{"formula": "pristine InP(110) surface", "case": "etch step COF2(g) → COF (on 1 P) + F (on 1 In) (COF2 breaking its C-F bond), 1.47 nm² surface cell", "xc": "r²SCAN+rVV10", "remark": "not checked against measurements; the path starts from an adduct; the saddle covers only a later part of the step; the saddle covers only part of the step", "E_a,rev [eV]": 0.42}
{"formula": "freestanding HfO2 membrane with (110) faces and 8 cation layers, derived from the tetragonal P42/nmc polymorph", "case": "Miller indices referred to a 3.6 × 3.6 × 5.2 Å cell, 2 H2O adsorbed per 26 Å² surface cell on each side", "xc": "r²SCAN+rVV10", "remark": "not checked against measurements; the bare film is only metastable; it may have no barrier to the lower form; sensitive to the arrangement of H; only metastable", "ionisation energy minus that of the adsorbate-free film (taken from the bulk valence band edge, mean of both sides) [eV]": -2.21}
{"formula": "H-decorated N vacancy near the interface of Al0.25Ga0.75N grown pseudomorphically on GaN(0001)", "case": "1.0 Å into the Al0.25Ga0.75N from interface 1, the Ga face, (0001), of GaN against Al0.25Ga0.75N", "xc": "HSE", "remark": "one site in one model; the passivant doesn't stay bonded at the defect; not checked against measurements", "energy released on binding a free H atom, with the defect in charge state +2 both before and after [eV]": 3.31, "energy released on binding a free H atom when E_F lies at the top of the GaN valence band [eV]": 2.79, "E_b vs. free H atom (E_F = E_v + E_g/2 in GaN, > 0 if bound) [eV]": 2.13}
{"formula": "sapphire (Al2O3)", "case": "point defect Mo_i, charge +2, spin 1, about S6 symmetry, nucleus: Mo with 6 O at 2.07 Å and 2 Al at 2.30 Å, part of the defect and with the most spin", "xc": "DD-PBE0 on HSE06 geometries", "remark": "transition-metal guests' couplings missed their lab check; the orbital term is left out, and may be large", "⁹⁵Mo Fermi contact coupling [MHz]": 113, "anisotropic ⁹⁵Mo hyperfine constant b (A∥ = a + 2b) [MHz]": 11.3}
{"formula": "lone lead atom on a free-standing one-layer 1H-MoSe2 membrane with one missing Se atom in the top face", "xc": "HSE06+rVV10 on r²SCAN+rVV10 geometries", "remark": "the same calculation in r2SCAN+rVV10 missed its lab check", "energy of the lowest-energy site referenced to the adatom on the pristine sheet [eV]": -2.78, "transition-state energy for passing through the sheet, relative to an adatom on the pristine sheet [eV]": 3.60}
{"formula": "amorphous Ga-Zn-O with Ga:Zn = 2:1", "case": "O atom (bonded to 2 Ga and 1 Zn at 1.82 to 1.93 Å), melt-quench model no. 5, without defects", "xc": "LAK on r²SCAN geometries", "remark": "such values missed their lab check; a learned potential made the glass", "oxygen-17 quadrupolar coupling C_Q [MHz]": 4.88}
{"formula": "HBr-adsorbed Si(100) (θ = 6.8 HBr/nm², clean starting surface: p(2×2), buckled dimers)", "case": "1.18 nm² surface cell", "xc": "r²SCAN+rVV10", "remark": "a rebuilt layer, which a real surface needn't reach; this method missed its lab check on level shifts", "vacuum level shift relative to the unmodified surface, referenced to the electrostatic potential deep in the slab [eV]": 0.27}
{"formula": "hydroxylated wurtzite ZnO(0001) (5.6 bridging OH nm⁻²)", "case": "reaction O-SnCl3* + H2O → O-SnCl2(OH)* + HCl (co-reactant's ligand exchange; following O-H* + SnCl4 → O-SnCl3* + HCl; the grafted Sn is bonded to one O and one OH of the surface), 1.08 nm² surface cell", "xc": "rev-vdW-DF2//r²SCAN+rVV10", "remark": "r2SCAN+rVV10 missed its lab check on barriers; a higher saddle may lie on the way; the barrier may be largely the molecule's release from another site; the polar slab has an unscreened field; the saddle may be that of another motion", "E_a from the adsorbed state [eV]": 1.46, "TS energy vs. separated reactants [eV]": 0.16, "activation energy of the reverse reaction starting from an intermediate [eV]": 0.13, "effective energy barrier including the desorption step (largest climb from any state to any later state) [eV]": 1.89}
{"formula": "amorphous In-Ga-Zn oxide (In:Ga:Zn = 2:1:3)", "case": "O atom (bonded to 2 In and 2 Zn; 2.60 Å from the defect) at interstitial H (charge -1; as a hydroxyl; nearest metals In at 2.3 Å, In at 2.5 Å, Zn at 2.5 Å, Zn at 2.6 Å and Zn at 2.7 Å)", "xc": "r²SCAN", "remark": "such values missed their lab check; a learned potential made the glass; metals trap two of the electrons, and in HSE06 such forms are almost never as stable as charge +1", "oxygen-17 quadrupolar coupling C_Q [MHz]": -1.75, "quadrupolar asymmetry": 0.15}
{"formula": "CH3CH(CH3)OH* dissociation to CH3C(CH3)OH* + H* on Cl/Ir(111) with 7.8 Cl atoms/nm²", "case": "surface cell area 1.03 nm²", "xc": "optB88-vdW//rev-vdW-DF2", "remark": "the same calculation in rev-vdW-DF2 missed its lab check on clean surfaces' barriers; the layer rearranges into a higher form than its reference, and a lower one may exist; the barrier may be too high, as the path starts above the reactants' lowest state; the search may have missed a lower arrangement of the layer; the barrier may be too low, as DFT didn't follow the whole path", "intrinsic activation energy of the surface step, from the adsorbed reactant [eV]": 0.74}
{"formula": "ordered Hf0.5Zr0.5O2", "sg": "Pc", "case": "Sr_Hf-W_Hf, polar orthorhombic phase, Hf and Zr in alternate (001) planes, charge -2, spin 1, about C1 symmetry, nucleus: Sr with 8 O at 2.26 to 3.02 Å, part of the defect, 3.71 Å from the atom with the most spin", "xc": "r²SCAN on HSE06 geometries", "⁸⁷Sr quadrupole coupling e²Qq/h [MHz]": 46.1, "Voronoi spin population of the atom [electrons]": 0.002}
{"formula": "reaction Rh(hfac)(CO)2* → Rh(hfac)(CO)* + CO* on Rh(111) precovered with 4.5 C2H5 per nm²", "case": "1.57 nm² cell, hfac: hexafluoroacetylacetonate", "xc": "rev-vdW-DF2", "remark": "this method missed its lab check on clean surfaces' barriers", "intrinsic activation energy of the surface step, from the adsorbed reactant [eV]": 0.10, "transition-state level on the energy profile, with the gas-phase reactant as zero [eV]": -2.20, "change in transition-state energy from the clean surface, with both energies relative to the gas [eV]": 0.78}